* rhombohedral RbBe2CrF8 (R-3, no. 148): r²SCAN+U average on-site plus induced spin moment μs per Cr 3 μB
* orthorhombic PdAsO4 (Pnc2, no. 30): r2SCAN meta-GGA average on-site plus induced spin moment μs per Pd 1 μB
* monoclinic KCdMnCl5 (C2/c, no. 15): r²SCAN+U+rVV10 average on-site plus induced spin moment μs per Mn 5 μB
* GdCuS2 (P21/c): r2SCAN meta-GGA average on-site plus induced spin moment μs per Gd 7 μB
* KCu2VCl8 (P-1): r²SCAN+rVV10 average on-site plus induced spin moment μs per Cu 0.50 μB, average on-site plus induced spin moment μs per V 1 μB
* monoclinic KNaFeO3 (C2/c, no. 15): r2SCAN meta-GGA average on-site plus induced spin moment μs per Fe 3.89 μB
* ZrTiAl (Cmcm): r2SCAN meta-GGA average on-site plus induced spin moment μs per Ti 0.48 μB
* tetragonal C8H9F8N4NiSb (P4/nmm, no. 129): r²SCAN+rVV10 average on-site plus induced spin moment μs per Ni 2 μB